Relaxed structures from a DFT study of interstitial H near the interface of SiO2 on the polar faces of 4H-SiC (model 3)

They can include metastable forms and reference structures, such as a clean host or a free molecule. Learned potentials proposed many of the starting structures, and made any amorphous part.

A periodic cell (C182H17O124Si238, charge +1), relaxed in HSE06:
561
Lattice="10.6704 11.089 0 -11.524 11.089 0 -0.2774 0.1456 26.3739" pbc="T T T"
C 4.112 4.492 0.616
C 3.27 7.481 0.593
C 3.69 15.586 0.609
C 2.841 18.577 0.596
C -0.972 3.012 0.741
C -5.594 9.648 0.683
C 5.504 9.641 0.687
C -3.496 11.877 0.671
C 7.6 11.876 0.682
C -6.501 12.614 0.711
C 4.598 12.615 0.707
C -1.399 14.103 0.737
C -4.397 14.851 0.685
C 6.705 14.854 0.682
C 0.032 0.054 0.758
C 1.951 2.182 0.759
C 1.148 5.22 0.756
C -1.806 5.967 0.803
C -4.79 6.712 0.766
C 6.306 6.707 0.771
C 0.329 8.171 0.799
C -2.589 8.981 0.821
C 8.508 8.979 0.821
C -8.692 10.413 0.84
C 2.407 10.411 0.835
C -0.394 11.143 0.751
C 1.526 13.273 0.754
C 0.722 16.311 0.753
C -2.233 17.058 0.797
C -0.098 19.262 0.801
Si 3.283 13.84 1.243
Si 0.721 3.497 1.349
Si -2.253 4.242 1.332
Si 2.858 5.739 1.276
Si -6.091 7.942 1.308
Si 5.006 7.939 1.311
Si -6.918 10.886 1.292
Si 4.182 10.884 1.287
Si -1.756 12.355 1.282
Si 9.339 12.353 1.286
Si -4.794 13.115 1.318
Si 6.306 13.117 1.317
Si -7.818 13.839 1.251
Si 0.296 14.588 1.346
Si -2.681 15.333 1.327
Si -5.684 16.07 1.313
Si 5.418 16.071 1.309
Si 2.433 16.83 1.272
Si -0.11 6.456 1.379
Si -3.073 7.204 1.356
Si 2.025 8.658 1.378
Si -0.871 9.446 1.414
Si -3.926 10.182 1.373
Si 7.171 10.181 1.375
Si -0.537 17.546 1.377
Si -3.501 18.294 1.356
Si 1.596 19.75 1.384
Si -1.3 20.535 1.417
Si -9.905 11.634 1.632
Si 1.195 11.634 1.627
C 0.743 3.498 3.239
C -2.247 4.237 3.223
C 2.88 5.73 3.184
C -3.085 7.217 3.237
C -6.092 7.942 3.202
C 5.004 7.94 3.204
C -3.935 10.163 3.242
C 7.162 10.161 3.245
C -6.933 10.887 3.203
C 4.164 10.887 3.2
C -1.799 12.365 3.202
C 9.299 12.364 3.207
C -4.8 13.109 3.203
C 6.297 13.111 3.204
C -7.806 13.849 3.173
C 3.292 13.851 3.168
C 0.317 14.588 3.235
C -2.674 15.326 3.219
C -5.67 16.068 3.199
C 5.428 16.07 3.197
C 2.455 16.82 3.181
C -3.512 18.305 3.237
C -0.101 6.46 3.259
C 2.037 8.666 3.263
C -0.924 9.426 3.288
C -0.528 17.548 3.257
C 1.609 19.755 3.267
C -1.351 20.515 3.291
C -9.914 11.632 3.42
C 1.184 11.632 3.415
Si 2.454 4.002 3.834
Si -3.525 5.475 3.841
Si 4.579 6.215 3.836
Si 5.87 11.387 3.849
Si -3.088 13.599 3.838
Si 8.008 13.598 3.841
Si -6.092 14.344 3.823
Si 5.006 14.345 3.822
Si 2.029 15.091 3.831
Si -3.953 16.564 3.84
Si 4.153 17.305 3.834
Si 0.306 1.793 3.912
Si -0.537 4.736 3.866
Si 1.607 6.945 3.875
Si -1.375 7.696 3.884
Si -4.378 8.432 3.851
Si 6.718 8.432 3.852
Si -7.358 9.169 3.865
Si 3.739 9.169 3.864
Si 0.765 9.886 3.947
Si -2.221 10.653 3.875
Si 8.875 10.652 3.877
Si -5.227 11.386 3.85
Si -8.184 12.137 3.891
Si 2.915 12.138 3.887
Si -0.119 12.883 3.908
Si -0.963 15.825 3.863
Si 1.18 18.033 3.874
Si -1.802 18.785 3.884
Si 0.337 20.975 3.951
C 2.46 4.001 5.735
C -3.522 5.476 5.736
C 4.584 6.217 5.73
C -4.378 8.428 5.743
C 6.718 8.428 5.743
C -5.225 11.383 5.741
C 5.872 11.384 5.741
C -3.089 13.601 5.734
C 8.008 13.602 5.738
C -6.084 14.345 5.72
C 5.013 14.346 5.72
C 2.034 15.091 5.733
C -3.949 16.564 5.734
C 4.158 17.306 5.729
C 0.318 1.788 5.79
C -0.528 4.74 5.758
C 1.609 6.952 5.766
C -1.38 7.696 5.772
C -7.359 9.173 5.758
C 3.737 9.174 5.757
C 0.759 9.901 5.819
C -2.23 10.648 5.764
C 8.866 10.648 5.767
C -8.197 12.134 5.774
C 2.901 12.135 5.772
C -0.108 12.877 5.786
C -0.954 15.829 5.755
C 1.183 18.04 5.765
C -1.806 18.785 5.772
C 0.332 20.99 5.822
Si -4.802 13.111 6.347
Si 6.295 13.112 6.349
Si -5.66 16.073 6.347
Si 5.437 16.073 6.349
Si 0.756 3.515 6.386
Si -2.236 4.244 6.358
Si 2.885 5.721 6.375
Si -0.097 6.465 6.39
Si -3.091 7.2 6.368
Si -6.085 7.936 6.371
Si 5.012 7.936 6.37
Si 2.04 8.67 6.41
Si -0.955 9.415 6.412
Si -3.942 10.148 6.369
Si 7.154 10.149 6.37
Si -6.927 10.894 6.383
Si 4.17 10.894 6.382
Si -9.915 11.642 6.405
Si 1.183 11.643 6.403
Si -1.812 12.374 6.381
Si 9.284 12.374 6.385
Si -7.784 13.863 6.368
Si 3.314 13.864 6.368
Si 0.33 14.604 6.383
Si -2.662 15.333 6.354
Si 2.46 16.81 6.375
Si -0.523 17.554 6.388
Si -3.518 18.289 6.366
Si 1.613 19.758 6.411
Si -1.382 20.504 6.413
C -2.226 4.25 8.24
C -4.803 13.108 8.228
C 6.293 13.108 8.232
C -7.791 13.862 8.248
C 3.307 13.862 8.249
C -2.652 15.337 8.235
C -5.662 16.074 8.232
C 5.436 16.075 8.236
C -3.51 18.292 8.248
C 0.761 3.514 8.274
C 2.882 5.725 8.265
C -0.091 6.476 8.28
C -3.084 7.203 8.251
C -6.087 7.933 8.26
C 5.009 7.934 8.258
C 2.036 8.675 8.298
C -0.952 9.42 8.301
C -3.94 10.14 8.256
C 7.156 10.14 8.256
C -6.935 10.891 8.263
C 4.163 10.892 8.263
C -9.919 11.644 8.298
C 1.179 11.644 8.296
C -1.807 12.37 8.255
C 9.289 12.37 8.258
C 0.336 14.604 8.272
C 2.457 16.814 8.266
C -0.515 17.565 8.277
C 1.61 19.763 8.299
C -1.379 20.509 8.302
Si -3.941 3.753 8.833
Si -4.367 14.843 8.827
Si 2.041 2.283 8.916
Si -0.951 3.004 8.873
Si 4.152 4.489 8.883
Si 1.18 5.24 8.911
Si -1.798 5.981 8.881
Si -4.789 6.713 8.867
Si 6.308 6.713 8.861
Si 3.307 7.438 8.92
Si 0.331 8.196 8.943
Si -2.653 8.914 8.916
Si -5.652 9.657 8.88
Si 5.445 9.657 8.881
Si -8.64 10.402 8.913
Si 2.459 10.402 8.915
Si -0.533 11.147 8.926
Si 10.562 11.147 8.928
Si -3.514 11.872 8.854
Si 7.581 11.871 8.858
Si -6.521 12.626 8.865
Si 4.577 12.625 8.869
Si 1.615 13.372 8.915
Si -1.376 14.093 8.868
Si 3.726 15.578 8.886
Si 0.756 16.329 8.91
Si -2.223 17.069 8.874
Si 2.881 18.527 8.922
Si -0.097 19.285 8.942
Si -3.081 20.004 8.916
C -3.936 3.757 10.696
C -4.78 6.718 10.747
C -3.519 11.861 10.724
C 7.576 11.859 10.729
C -6.53 12.626 10.748
C -1.373 14.083 10.746
C -4.361 14.845 10.69
C -5.205 17.805 10.737
C -0.115 0.067 10.837
C -0.949 2.994 10.751
C 4.144 4.49 10.775
C 1.175 5.244 10.81
C -1.78 5.988 10.768
C 3.299 7.433 10.829
C -2.64 8.905 10.83
C -5.654 9.652 10.765
C 5.443 9.65 10.765
C -8.643 10.407 10.807
C 2.456 10.407 10.809
C -0.54 11.156 10.836
C 4.567 12.624 10.752
C -9.479 13.38 10.824
C 1.62 13.379 10.823
C 3.718 15.58 10.78
C 0.752 16.334 10.81
C -2.203 17.074 10.758
C 2.874 18.524 10.835
C -3.068 19.994 10.828
C 0.338 8.211 10.863
C -0.089 19.301 10.861
Si -2.217 4.249 11.304
Si -5.224 4.987 11.301
Si -4.802 13.113 11.266
Si 6.294 13.111 11.274
Si -2.641 15.338 11.296
Si -5.65 16.077 11.29
Si 0.738 3.519 11.405
Si -3.076 7.162 11.438
Si -6.072 7.924 11.389
Si 5.024 7.919 11.382
Si -3.94 10.142 11.369
Si 7.154 10.139 11.378
Si -6.928 10.894 11.377
Si 4.173 10.892 11.386
Si -9.919 11.651 11.43
Si 1.181 11.65 11.431
Si -1.856 12.385 11.413
Si 9.238 12.384 11.421
Si 0.315 14.608 11.403
Si -3.5 18.249 11.425
Si 2.871 5.704 11.469
Si -0.086 6.482 11.46
Si -9.048 8.7 11.487
Si 2.052 8.698 11.489
Si -0.946 9.439 11.505
Si -7.764 13.871 11.46
Si 3.335 13.869 11.464
Si 2.447 16.794 11.474
Si -0.512 17.57 11.455
Si -1.375 20.529 11.506
C -2.189 4.263 13.126
C -5.242 4.995 13.116
C -4.807 13.093 13.077
C 6.289 13.091 13.083
C -2.612 15.351 13.118
C -5.666 16.082 13.104
C -3.951 10.123 13.242
C 0.709 3.526 13.286
C -6.065 7.896 13.27
C 5.031 7.884 13.255
C 7.142 10.113 13.252
C -6.908 10.89 13.262
C 4.194 10.887 13.271
C -9.917 11.686 13.314
C 1.182 11.685 13.314
C -1.911 12.399 13.341
C 9.182 12.397 13.346
C 0.285 14.616 13.284
C -3.494 18.199 13.349
C 2.866 5.681 13.43
C -0.06 6.496 13.38
C -3.076 7.118 13.377
C -9.016 8.73 13.426
C 2.085 8.727 13.427
C -7.727 13.878 13.442
C 3.37 13.877 13.445
C 2.442 16.774 13.441
C -0.486 17.585 13.374
C -0.939 9.467 13.466
C -1.369 20.555 13.466
Si -5.201 11.428 13.735
Si 0.237 1.804 13.83
Si -2.816 2.662 13.846
Si 4.635 6.142 13.848
Si -4.355 8.378 13.84
Si 6.744 8.355 13.827
Si 5.902 11.427 13.764
Si -0.184 12.893 13.827
Si -3.239 13.753 13.836
Si -0.582 4.769 13.881
Si -3.562 5.268 13.873
Si -6.458 6.151 13.859
Si -8.165 12.122 13.905
Si 2.936 12.118 13.91
Si -5.875 14.399 13.867
Si 5.223 14.395 13.876
Si -1.006 15.859 13.874
Si -3.986 16.361 13.855
Si 2.389 3.92 14.03
Si 1.653 7.002 14.033
Si -1.379 7.692 14.01
Si -7.247 9.174 13.953
Si 3.861 9.165 13.956
Si -2.31 10.669 13.966
Si 8.778 10.666 13.985
Si 1.964 15.008 14.033
Si 1.221 18.094 14.031
Si -1.81 18.779 14.001
Si -10.294 10.002 14.055
Si 0.811 10.001 14.057
C -3.935 3.734 15.091
C -4.36 14.825 15.08
O 0.095 1.868 15.443
O -5.089 11.624 15.365
O 6.035 11.648 15.38
O -0.341 12.962 15.44
O -0.88 4.845 15.514
O 4.864 5.924 15.46
O -6.208 5.987 15.474
H -1.39 7.671 15.493
O 6.717 8.247 15.451
O -4.382 8.383 15.48
O -8.1 11.934 15.531
O 2.992 11.937 15.534
O -1.306 15.933 15.509
H -1.829 18.749 15.483
O 4.24 9.136 15.587
O -6.885 9.172 15.598
O -2.631 10.675 15.616
O 8.466 10.673 15.619
O 2.05 3.639 15.664
O 1.779 7.191 15.674
O -10.089 10.252 15.703
O 1.008 10.253 15.704
O 1.619 14.73 15.666
O 1.329 18.297 15.673
H -3.929 3.724 16.175
H -4.359 14.836 16.164
Si -3.98 11.101 16.392
Si 7.122 11.094 16.439
Si 1.011 2.655 16.505
Si 5.566 8.738 16.474
Si -5.571 8.787 16.49
Si 0.585 13.739 16.503
Si -9.137 11.267 16.574
Si 1.966 11.262 16.583
Si -0.575 4.89 17.096
Si 4.726 6.041 17.05
Si -6.369 6.076 17.066
Si -0.999 15.976 17.09
Si 1.877 6.752 17.227
Si 1.437 17.853 17.222
O 6.312 9.941 17.261
O -4.838 10.025 17.33
O -9.818 12.545 17.324
O 1.268 12.539 17.323
O -3.605 12.31 17.399
O 0.001 3.431 17.5
O 0.61 5.861 17.508
O 3.199 5.876 17.488
O 5.24 7.518 17.486
O -5.871 7.572 17.505
O 7.505 12.268 17.46
O -0.433 14.514 17.497
O 0.178 16.951 17.512
O 2.767 16.997 17.474
O -8.385 10.539 17.802
O 2.71 10.538 17.806
O -5.993 15.933 17.78
O 5.094 15.986 17.804
O -1.76 5.508 18.018
O -2.191 16.568 18.022
O 1.838 7.843 18.421
O 1.4 18.936 18.428
Si 7.189 12.745 18.946
Si -3.809 12.807 18.875
H -5.117 10.878 18.952
O 6.612 14.253 18.965
O -4.532 14.202 19.07
Si -5.827 15.199 19.197
Si 5.311 15.18 19.186
Si -1.464 6.279 19.439
O -0.579 7.653 19.429
Si -8.528 10.529 19.408
Si 2.581 10.536 19.417
Si -1.905 17.36 19.435
O -1.024 18.737 19.416
O -4.905 11.627 19.568
O -7.089 14.266 19.587
O 4.049 14.261 19.607
Si 0.924 8.215 19.719
O 6.116 11.766 19.677
O -2.468 12.654 19.722
Si 0.476 19.287 19.723
O 1.162 9.826 19.833
O 8.575 12.698 19.781
O 3.833 9.625 19.914
O -7.198 9.685 19.887
O -9.914 9.805 19.859
O -2.921 6.701 19.99
O -8.491 12.031 20.037
O -3.362 17.765 19.978
O 2.632 12.034 20.051
O -5.08 5.184 20.343
O -5.538 16.294 20.331
O -0.692 5.181 20.359
O -1.122 16.279 20.369
O -5.243 7.826 20.506
O 5.868 7.861 20.498
Si -7.715 13.278 20.716
Si 3.426 13.271 20.741
Si -4.307 6.525 20.784
Si -4.754 17.645 20.774
Si -6.337 8.893 21.018
Si 4.777 8.938 21.03
O 1.371 7.621 21.169
O 0.9 18.69 21.178
Si -5.243 11.63 21.305
Si 5.859 11.689 21.285
Si -2.41 12.742 21.342
Si 8.626 12.779 21.388
O -6.475 12.595 21.528
O 4.601 12.627 21.649
O -5.465 10.108 21.708
O 5.593 10.157 21.732
O 2.511 14.153 21.733
O -1.676 3.187 21.822
Si -0.735 4.49 21.816
O -3.92 12.34 21.827
O -8.565 14.133 21.767
O -2.041 14.224 21.765
Si -1.151 15.571 21.817
O 3.82 8.131 22.038
O -7.34 8.165 22.016
O -1.42 11.664 21.979
O 9.692 11.75 22.016
O 7.174 12.332 21.972
O 2.802 5.695 22.091
O 2.373 16.8 22.102
Si 2.479 7.275 22.299
O -4.406 17.463 22.343
Si 2.011 18.364 22.311
O 0.711 4.126 22.408
O -3.962 6.372 22.357
O 0.288 15.237 22.429
Si 2.303 4.256 22.627
Si 1.89 15.344 22.62
O -1.431 5.555 22.791
O -1.912 16.562 22.809
O -2.326 9.588 23.274
O 8.751 9.646 23.279
Si -2.83 5.97 23.434
Si -3.286 17.076 23.431
Si -1.596 11.02 23.454
Si 9.497 11.072 23.463
O 2.034 7.589 23.859
O 1.585 18.699 23.867
O -11.227 11.049 24.128
O -0.134 11.054 24.122
O 2.698 4.184 24.206
O 2.296 15.271 24.198
O -2.459 7.246 24.33
O -2.838 18.367 24.267
Si -3.036 8.718 24.443
O -2.543 11.891 24.413
Si -3.45 19.825 24.432
O -3.31 4.864 24.475
O -4.644 8.644 24.521
O 6.471 8.606 24.545
O 8.59 11.93 24.476
O -3.822 16.034 24.51
O -6.273 15.171 24.628
O 4.861 15.25 24.615
O -7.133 9.107 24.688
O 3.978 9.088 24.694
O -5.167 11.12 24.668
O 5.968 11.081 24.679
O -4.361 13.529 24.66
O 6.669 13.498 24.681
O 4.077 6.383 24.769
O 3.632 17.497 24.762
Si 3.904 4.806 25.124
Si -7.935 7.736 25.066
Si 3.178 7.716 25.06
Si 3.49 15.914 25.116
Si -5.718 9.681 25.207
Si 5.396 9.657 25.21
Si -3.946 12.082 25.197
Si 7.155 12.074 25.206
Si -4.786 14.962 25.212
Si 6.33 14.958 25.204
Si -10.706 11.488 25.582
Si 0.396 11.49 25.578
O 1.364 1.967 25.733
O 0.935 13.059 25.727
O -2.556 9.416 25.807
O 8.558 9.405 25.811
O -9.358 10.554 25.806
O 1.74 10.555 25.8
H -1.215 3.182 26.018
H 0.815 5.359 26.032
H -5.049 6.857 26.046
H -6.776 12.744 25.987
H 4.33 12.743 25.983
H -1.64 14.273 26.013
H 0.39 16.449 26.029
H -2.05 6.128 26.088
H 6.048 6.855 26.051
H 0.05 8.326 26.077
H -2.478 17.224 26.082
H -0.377 19.421 26.079
